Task: estimate the r²SCAN on HSE06 geometries result for the N_O-N_O complex in ferroelectric orthorhombic HfO2 (charge +1, spin 1/2, on the O site with 3 Hf at a mean 2.10 Å and the O site with 3 Hf at a mean 2.10 Å, about C1 symmetry, nucleus: O with 4 Hf at 2.10 to 2.31 Å, 2.52 Å from the atom with the most spin) (remark: the electron may be partly the host's own).
Answer: nuclear quadrupole coupling constant of ¹⁷O -1.52 MHz and net unpaired spin inside the atomic Voronoi polyhedron 0.008 electrons

Task: estimate the r²SCAN on HSE06 geometries result for the Sc_Mg-Sc_Mg complex in MgO (charge 0, spin 1, about D2h symmetry, nucleus: O with 6 Mg at 2.08 to 2.11 Å, 4.67 Å from the atom with the most spin, mean of 4 alike).
Answer: nuclear quadrupole coupling constant of ¹⁷O 0.16 MHz and net unpaired spin inside the atomic Voronoi polyhedron 0.001 electrons

Task: estimate the r²SCAN on HSE06 geometries result for Si on Ge's site next to Y on Ge's site in α-quartz GeO2 (space group P3121) (charge 0, spin 1/2, about C1 symmetry, nucleus: O with 1 Ge at 1.70 Å and 1 Y at 2.08 Å, 2.87 Å from the atom with the most spin) (remark: a lower, rearranged state exists).
Answer: nuclear quadrupole coupling constant of ¹⁷O -5.40 MHz and net unpaired spin inside the atomic Voronoi polyhedron 0.085 electrons

Q: What does r²SCAN on HSE06 geometries give for Mo on In's site next to interstitial F in bixbyite In2O3 (space group Ia-3) (charge 0, spin 1, on the In site with 6 O at a mean 2.19 Å, about C1 symmetry, nucleus: O with 1 Mo at 1.96 Å and 2 In at 2.10 to 2.17 Å, 1.96 Å from the atom with the most spin)?
A: The nuclear quadrupole coupling constant of ¹⁷O is 3.77 MHz and the net unpaired spin inside the atomic Voronoi polyhedron is 0.042 electrons.

Task: estimate the PBEsol on HSE06 geometries result for the Os_Al defect in α-Al2O3 (charge +1, spin 1, about C1 symmetry, nucleus: O with 3 Al at 1.85 to 2.00 Å and 1 Os at 1.99 Å, 1.99 Å from the atom with the most spin) (remark: not fully relaxed; the sign means little, as η is near 1).
Answer: nuclear quadrupole coupling constant of ¹⁷O 3.70 MHz

Task: estimate the r²SCAN on HSE06 geometries result for Li on Ga's site next to a vacancy of O in beta-Ga2O3 (space group C2/m) (charge -1, spin 1/2, on the O site with 3 Ga at a mean 1.91 Å and the Ga site with 6 O at a mean 2.00 Å, about C1 symmetry, nucleus: O with 3 Ga at 1.85 to 1.91 Å, 3.45 Å from the atom with the most spin) (remark: this charge is never the stable one).
Answer: nuclear quadrupole coupling constant of ¹⁷O 6.76 MHz and net unpaired spin inside the atomic Voronoi polyhedron 0.019 electrons

Q: What does r²SCAN on HSE06 geometries give for the Si_Hf-F_O complex in HfSiO4 (space group No. 141) (charge +2, spin 1/2, about C1 symmetry, nucleus: O with 1 Si at 1.64 Å and 2 Hf at 2.15 to 2.23 Å, 2.55 Å from the atom with the most spin) (remark: the sign means little, as η is near 1)?
A: The nuclear quadrupole coupling constant of ¹⁷O is -1.86 MHz.

Task: estimate the r²SCAN on HSE06 geometries result for the N_O-Ca_Y complex in C-type Y2O3 (charge -1, spin 1/2, on the Y site with 6 O at a mean 2.28 Å, about C1 symmetry, nucleus: O with 3 Y at 2.23 to 2.29 Å and 1 Ca at 2.31 Å, 3.03 Å from the atom with the most spin).
Answer: nuclear quadrupole coupling constant of ¹⁷O -0.42 MHz and net unpaired spin inside the atomic Voronoi polyhedron 0.018 electrons

Q: What does r²SCAN on HSE06 geometries give for the Hg_Ti defect in rutile (TiO2) (charge -1, spin 1/2, about Ci symmetry, nucleus: O with 2 Ti at 1.83 to 1.86 Å and 1 Hg at 2.31 Å, 2.31 Å from the atom with the most spin, mean of 2 alike) (remark: this charge is never the stable one)?
A: The nuclear quadrupole coupling constant of ¹⁷O is -1.98 MHz and the net unpaired spin inside the atomic Voronoi polyhedron is 0.032 electrons.

Q: What does r²SCAN on HSE06 geometries give for Ga on Si's site next to interstitial Cu in α-quartz SiO2 (space group P3221) (charge +1, spin 1/2, about C1 symmetry, nucleus: O with 1 Si at 1.64 Å, 1 Ga at 1.90 Å and 1 Cu at 1.97 Å, 1.97 Å from the atom with the most spin)?
A: The nuclear quadrupole coupling constant of ¹⁷O is 5.17 MHz and the net unpaired spin inside the atomic Voronoi polyhedron is 0.097 electrons.

Task: estimate the r²SCAN on HSE06 geometries result for Fe on La's site in hexagonal La2O3 (space group P-3m1) (charge 0, spin 5/2, about C3v symmetry, nucleus: O with 1 Fe at 1.90 Å and 3 La at 2.51 to 2.59 Å, 1.9 Å from the atom with the most spin, mean of 3 alike).
Answer: nuclear quadrupole coupling constant of ¹⁷O -1.66 MHz and net unpaired spin inside the atomic Voronoi polyhedron 0.213 electrons

Task: estimate the r²SCAN on HSE06 geometries result for the F_i-Ge_Zr complex in monoclinic ZrO2 (charge 0, spin 1/2, about C1 symmetry, nucleus: O with 3 Zr at 2.06 to 2.14 Å, 2.49 Å from the atom with the most spin) (remark: a lower, rearranged state exists).
Answer: nuclear quadrupole coupling constant of ¹⁷O -0.91 MHz and net unpaired spin inside the atomic Voronoi polyhedron 0.043 electrons